First-principles data

## WTiO4 in I41md, (110) surface, 11.9 Å film
DFT-LDA results
remark: doubtful: it includes the strain energy of another functional's geometry
γ_surf: 1.41 J/m2

## Nb2Se in C2/m, (100) surface, 20.8 Å film
DFT (PBEsol) results
γ_surf: 1.08 J/m2